Simulation summary

step in which adsorbed CoCl₂ and adsorbed SiI₃ react to give adsorbed CoCl and adsorbed SiClI₃ on Si-terminated CoSi₂(111) by optB88-vdW//rev-vdW-DF2 (remark: this method puts whole depositions too far uphill) -> reaction energy (each species adsorbed separately) 0.78 eV
SiH₄* on Ni–Si-terminated NiSi(111) with 1.9 preadsorbed Cp groups per nm², lateral cell area: 1.54 nm² by optB88-vdW//rev-vdW-DF2 (remark: the same calculation in rev-vdW-DF2 missed its lab check on clean surfaces) -> adsorption energy (negative if bound) -0.39 eV
CH₃C(CH₂)CH₃/Ru(0001) adsorption system by detailed balance with unit sticking on optB88-vdW//rev-vdW-DF2 (remark: the same calculation in rev-vdW-DF2 missed its lab check on binding energies) -> log10 of the desorption rate constant in s⁻¹ (200 °C) 3.1, log10 of the desorption rate constant in s⁻¹ (300 °C) 5.6, log10 of the desorption rate constant in s⁻¹ (400 °C) 7.3
P21/c HfO₂ with 6.25% of the cations replaced by B, charge-balanced by O vacancies at 1.56% site concentration, no applied stress, one SQS realization with cell contents Hf₃₀B₂O₆₃ by HSE06 on r2SCAN+rVV10 geometries (remark: not checked against measurements) -> energy relative to the polar Pca21 phase -69.7 meV per formula unit
polar orthorhombic (Pca21) ZrO2 with Sr on 6.25% of the cation sites and compensating vacancies on 3.12% of the O sites, with the dopants filling adjacent cation planes in turn, normal to the polar phase's b axis, stress-free, Zr30Sr2O62 cell by r2SCAN+rVV10 -> effective coordination number of Sr 6.9, mean bond length of Sr 2.486 Å, effective coordination number of Zr 6.4, mean bond length of Zr 2.137 Å, effective coordination number of O 3.2, mean bond length of O 2.139 Å
solid HfF₄ (C2/c), etch reaction HfF4(s) + 2 HI(g) → HfF2I2(g) + 2 HF(g) by rev-vdW-DF2//r2SCAN+rVV10 (remark: only r2SCAN+rVV10 has a lab check's verdict) -> overall reaction energy per atom removed 2.70 eV
gas-phase dissociative ionization e⁻ + Ir(allyl)(CO) → Ir(allyl)⁺ + CO + 2 e⁻ by PBE0-D3(BJ)//ωB97X-D3(BJ) (remark: not checked against measurements) -> thermochemical threshold energy at 0 K 9.71 eV
amorphous HfO2 with 6.7 OH per nm², reaction O-H* + Hf(NMe2)4 → O-Hf(NMe2)3* + HNMe2 (Hf(NMe2)4 = tetrakis(dimethylamido)hafnium) at a full inhibitor layer of methoxytrimethylsilane (bound by SiMe3(OMe) + H* → SiC3H9* + CH4O; 2.5 per nm²), 1.19 nm² cell by ωB97M-V//r2SCAN+rVV10 (remark: not checked against measurements; a surface atom is drawn up, over an unknown barrier; one patch of a glass that a learned potential made) -> reaction energy (from the separated reactants to the adsorbed products) -0.68 eV, reaction energy (from the separated reactants to the separated products) -0.17 eV
clean (112̄0) surface of GaN, reaction Ge (adatom) + Ga (top layer) → Ge (top layer) + Ga (adatom) (incorporation of an adatom), lateral cell area of 1.14 nm² by r2SCAN+rVV10 -> Bader charge of the Ge atom (as an adatom) 0.41 e, Bader charge of the Ge atom (in the top layer) 1.31 e
adsorbed Al atom on the Ca termination of C15 Al₂Ca(111), lowest-energy surface reconstruction found within the (1×1) cell by PBEsol + transition-state theory with r2SCAN vibrations (remark: the same calculation in r2SCAN missed its lab check on pure metals' adatoms; this form of the face wouldn't be stable in equilibrium) -> log10 of the defect's own diffusion coefficient in cm²/s at 300 °C -6.8, log10 of the surface mass-transport diffusivity δD in cm³/s at 100 °C (stoichiometric crystal) -31.5, log10 of the surface mass-transport diffusivity δD in cm³/s at 300 °C (stoichiometric crystal) -23.6, log10 of the surface mass-transport diffusivity δD in cm³/s at 400 °C (stoichiometric crystal) -21.4
polar orthorhombic (Pca21) HfO2 with Zr on 50% of the cation sites, with the dopants filling adjacent cation planes in turn, normal to the polar phase's c axis, stress-free, Hf16Zr16O64 cell, uniform polarization reversal through the tetragonal structure by HSE06 on r2SCAN+rVV10 geometries -> calculated band gap (at the transition state) 5.99 eV
(110)-oriented θ-CuAl₂ (Al-terminated)–O–θ-CuAl₂ (Al₂-terminated) sandwich with 14.7 interlayer atoms per nm², layers listed bottom to top, close-packed directions aligned by r2SCAN (remark: this method missed its lab check; an idealized interface; the parted faces rebuild; a lower structure may exist) -> work of separation (at the weakest cut) 1.54 J/m²
δ-tungsten carbide, (101̄0) single crystal, in-plane transport perpendicular to [0001], fully diffuse surface scattering (p = 0) by r2SCAN + a Boltzmann size-effect model (remark: not checked against measurements; its bulk resistivity comes from a calculation that missed its lab check) -> thin-film resistivity at 295 K (5 nm thick) 36.4 μΩ cm, thin-film resistivity at 295 K (10 nm thick) 25.5 μΩ cm, thin-film resistivity at 295 K (20 nm thick) 19.3 μΩ cm
molybdenum disilicide (MoSi₂) (I4/mmm), freestanding 2.96 nm (101) film, slab of 30 atomic layers cleaved to leave Si 0.99 Å above the underlying Mo plane on each face by RPBE on rescaled r2SCAN geometries (remark: this method missed its lab check on elements' work functions) -> work function 4.90 eV
gas-phase reaction Sb(OMe)3 + H2O → Sb(OH)(OMe)2 + MeOH by CCSD(T)//PBE0-D3(BJ) (remark: not checked against measurements; the barrier from the reactants' complex may be much higher) -> activation enthalpy at 298 K (one step, from separated reactants) 40.1 kJ/mol
wurtzite-type GaN, film orientation (0001), biaxial strain +2%, domain state: single by r2SCAN (remark: not checked against measurements) -> elastic constant C11 326 GPa, elastic constant C12 102 GPa, elastic constant C13 87 GPa, elastic constant C33 359 GPa, elastic constant C44 100 GPa
pristine RuAl (110) facet, surface Al atom (bonded to 6 Ru and 2 Al, and to O of the adsorbate; 0.1 Å above the adsorbate-free surface's top heavy atom) beside intact adsorbed acetylacetone (enol), coverage = 1.00/nm2 by r2SCAN on r2SCAN+rVV10 geometries -> Bader charge of Al (ground state) 1.90 e, Bader charge of Al (with the core hole, counting its charge) 0.63 e
a-InGaO (In:Ga = 1:1), In atom (neighbours O at 2.09, 2.14, 2.18, 2.19, 2.28 and 2.35 Å; nearest metal Ga at 3.02 Å; 5.27 Å from the defect) at an O vacancy (charge +1; the missing O was bonded to 3 In; nearest metals In at 2.0 Å, In at 2.1 Å, In at 2.5 Å, Ga at 3.4 Å and In at 3.4 Å) by HSE06 on r2SCAN geometries (remark: a learned potential made the glass; this form is never the stable one in HSE06) -> net s spin on the atom (in its PAW sphere) 0.001 electrons, net p spin on the atom (in its PAW sphere) 0.000 electrons, net d spin on the atom (in its PAW sphere) 0.000 electrons
interstitial H at the Σ9 (221)[1-10] symmetric tilt grain boundary in CsCl-type NiAl, 1.35 solute atoms per nm² by r2SCAN (remark: a lower structure may exist) -> shortest H-Ni distance 1.60 Å, expansion normal to the boundary, relative to the clean one 0.03 Å
solid LaF₃ (P-3c1), etch reaction LaF3(s) + 2 H2(g) → LaH2F(g) + 2 HF(g) by rev-vdW-DF2//r2SCAN+rVV10 (remark: only r2SCAN+rVV10 has a lab check's verdict) -> overall reaction energy per atom removed 8.97 eV
C adsorbed on Nb(110), carbon in the energetically favored site, area density 1.6 nm⁻² by RPBE on rescaled rev-vdW-DF2 geometries (remark: the same calculation in rev-vdW-DF2 missed its lab check on pure metals) -> adsorption energy (C taken from gaseous CH4 minus 2 H2, negative if exothermic) 0.60 eV
the gas-phase dissociative ionization e⁻ + AcOH → OAc + H⁺ + 2 e⁻, parent molecule: acetic acid by ωB97M-V//ωB97X-D3(BJ) -> thermochemical threshold energy at 0 K 18.12 eV
the CsCl-type RuAl(110) / CsCl-type RhAl(110) junction, listed from the bottom up, strained by up to 0.1%, close-packed rows parallel by PBEsol (remark: the same calculation in r2SCAN missed its lab check; an idealized interface) -> work of adhesion (between the lower RuAl and the upper RhAl) 4.86 J/m²
gas-phase reaction CH3CH2OH + Si(OCH3)(OSiH3)3 → Si(OH)(OSiH3)3 + CH3CH2OCH3, second reactant: a molecular model of a methoxy group; surface modeled: silica by PBE0-D3(BJ)//ωB97X-D3(BJ) (remark: not checked against measurements) -> activation enthalpy at 298 K (from separated reactants, singlet path) 264.3 kJ/mol